GLLB-SC predicts that GeBiSb3Te7 (P3m1) has a CBM effective mass of 0.13 m0.